Computed values

r2SCAN+rVV10 predicts that Zr(NEtMe)4 adsorbed on bare wurtzite ZnO(10-10) (associative (non-dissociative) adsorption at 0.54 nm⁻²) has a shortest adsorbate–surface Zr–O distance of 2.09 angstrom, a shortest adsorbate–surface N–Zn distance of 1.97 angstrom, a largest change in zirconium-nitrogen bond length on adsorption of 0.328 angstrom and a largest change in carbon-nitrogen bond length on adsorption of 0.032 angstrom.